First-principles data

alpha-GaN, Mn–N complex (Mn_Ga–N_i), charge -1, spin 2, about Cs symmetry, nucleus: N with 1 N at 1.41 Å, 2 Ga at 1.85 to 2.02 Å and 1 Mn at 1.92 Å, part of the defect, 1.92 Å from the atom with the most spin, mean of 2 alike by r2SCAN on HSE06 geometries (remark: in a test radical the isotropic part was over 25% off the all-electron value) → isotropic part of the nitrogen-14 hyperfine tensor -0.70 MHz, axial part b of the ¹⁴N hyperfine interaction (A∥ = a_iso + 2b) -1.64 MHz
wurtzite AlN (P63mc), K on Al's site, charge +1, spin 3/2, about C3v symmetry, nucleus: N with 3 Al at 1.82 to 1.83 Å and 1 K at 2.39 Å, 3.78 Å from the atom with the most spin by r2SCAN on HSE06 geometries (remark: a state with opposed spins is lower; the ground state is unsure; in a test radical the isotropic part was over 25% off the all-electron value) → isotropic part of the nitrogen-14 hyperfine tensor 1.65 MHz, axial part b of the ¹⁴N hyperfine interaction (A∥ = a_iso + 2b) 1.70 MHz
Si2N2O (Cmc21), Al on Si's site next to F on O's site, charge -1, spin 1/2, about C1 symmetry, nucleus: N with 3 Si at 1.72 to 1.75 Å, 1.75 Å from the atom with the most spin by DD-PBE0 on HSE06 geometries (remark: this charge is never the stable one) → isotropic part of the nitrogen-14 hyperfine tensor 8.49 MHz, axial part b of the ¹⁴N hyperfine interaction (A∥ = a_iso + 2b) 1.10 MHz, ¹⁴N nuclear quadrupole coupling constant -2.41 MHz, N↑ − N↓ in the atom's Voronoi cell 0.022 electrons
h-BN (P63/mmc), B on N's site next to a vacancy of N, at the measured lattice, charge 0, spin 1/2, about Cs symmetry, nucleus: N with 3 B at 1.44 to 1.45 Å, 3.59 Å from the atom with the most spin, mean of 2 alike by DD-PBE0 on HSE06 geometries → isotropic part of the nitrogen-14 hyperfine tensor 2.56 MHz, axial part b of the ¹⁴N hyperfine interaction (A∥ = a_iso + 2b) 0.78 MHz, ¹⁴N nuclear quadrupole coupling constant -0.11 MHz, N↑ − N↓ in the atom's Voronoi cell 0.017 electrons
cubic Y2O3 (Ia-3), Ge on Y's site next to N on O's site, charge -1, spin 1/2, on the Y site with 6 O at a mean 2.28 Å, about C1 symmetry, nucleus: N with 1 Ge at 1.82 Å and 3 Y at 2.30 to 2.41 Å, part of the defect, 1.82 Å from the atom with the most spin by DD-PBE0 on HSE06 geometries (remark: this charge is never the stable one) → isotropic part of the nitrogen-14 hyperfine tensor 24.5 MHz, axial part b of the ¹⁴N hyperfine interaction (A∥ = a_iso + 2b) 8.37 MHz, ¹⁴N nuclear quadrupole coupling constant 2.22 MHz, N↑ − N↓ in the atom's Voronoi cell 0.160 electrons
beta-Si3N4 (No. 176), Hf–O complex (Hf_Si–O_N), charge 0, spin 1/2, on the N site with 3 Si at a mean 1.73 Å, about Cs symmetry, nucleus: N with 3 Si at 1.73 to 1.75 Å, 3.21 Å from the atom with the most spin by PBEsol on HSE06 geometries (remark: this charge is never the stable one) → isotropic part of the nitrogen-14 hyperfine tensor 19.6 MHz, axial part b of the ¹⁴N hyperfine interaction (A∥ = a_iso + 2b) 1.19 MHz, ¹⁴N nuclear quadrupole coupling constant -2.02 MHz, N↑ − N↓ in the atom's Voronoi cell 0.044 electrons
low quartz (SiO2), Hf–N complex (Hf_Si–N_O), charge +1, spin 1, about C1 symmetry, nucleus: N with 1 Si at 1.81 Å and 1 Hf at 2.33 Å, part of the defect and with the most spin by PBEsol on HSE06 geometries → isotropic part of the nitrogen-14 hyperfine tensor 17.8 MHz, axial part b of the ¹⁴N hyperfine interaction (A∥ = a_iso + 2b) -20.6 MHz, ¹⁴N nuclear quadrupole coupling constant -4.31 MHz, N↑ − N↓ in the atom's Voronoi cell 1.744 electrons
monoclinic HfO2 (No. 14), Ca–N complex (Ca_Hf–N_O), charge +2, spin 1/2, on the O site with 3 Hf at a mean 2.08 Å, about C1 symmetry, nucleus: N with 2 O at 1.35 to 1.36 Å, 2 Hf at 2.38 to 2.60 Å and 1 Ca at 2.49 Å, part of the defect and with the most spin by PBEsol on HSE06 geometries → isotropic part of the nitrogen-14 hyperfine tensor 25.0 MHz, axial part b of the ¹⁴N hyperfine interaction (A∥ = a_iso + 2b) 33.4 MHz, ¹⁴N nuclear quadrupole coupling constant 4.83 MHz, N↑ − N↓ in the atom's Voronoi cell 0.552 electrons